Computed values

[r2SCAN+rVV10] NOClF₄ (I4cm): minimum N–O interatomic distance = 1.08 Å, minimum Cl–F interatomic distance = 1.74 Å
[r²SCAN] ErSeF (Pnma): minimum Er–F interatomic distance = 2.23 Å, minimum Er–Se interatomic distance = 2.80 Å
[r2SCAN+rVV10] GdI2Cl (C2/m): minimum Gd–Cl interatomic distance = 2.68 Å, minimum Gd–I interatomic distance = 3.05 Å
[r²SCAN] Sc₅GaS₄ (I4/m): minimum Sc–S interatomic distance = 2.62 Å, minimum Sc–Ga interatomic distance = 2.64 Å
[r²SCAN] Na₂CaMg(PO₄)₂ (P2₁/c): minimum P–O interatomic distance = 1.52 Å, minimum Mg–O interatomic distance = 2.02 Å, minimum Na–O interatomic distance = 2.25 Å, minimum Ca–O interatomic distance = 2.35 Å
[r²SCAN] CaAg₂TiF₈ (P2/m): minimum Ti–F interatomic distance = 1.86 Å, minimum Ca–F interatomic distance = 2.17 Å, minimum Ag–F interatomic distance = 2.34 Å
[r2SCAN+rVV10] K₃ScNp₂Te₆ (C2/m): minimum Sc–Te interatomic distance = 2.99 Å, minimum Np–Te interatomic distance = 3.15 Å, minimum K–Te interatomic distance = 3.45 Å
[r2SCAN+rVV10] FeTaSe₃ (Cmc2₁): minimum Fe–Se interatomic distance = 2.36 Å, minimum Ta–Se interatomic distance = 2.49 Å